Calculated properties

At the r²SCAN level, a (010)-oriented IrRhAl4 surface (space group C2/m) (3.6 Å thick film) shows a work function of 3.92 eV. Experimentally, MoO2 (P21/c) has a work function of 5.9 eV (photoemission spectroscopy). According to vdW-DF2, the (101) surface of rutile MoO2 (space group P42/mnm) (7.8 Å film) has a work function of 4.63 eV.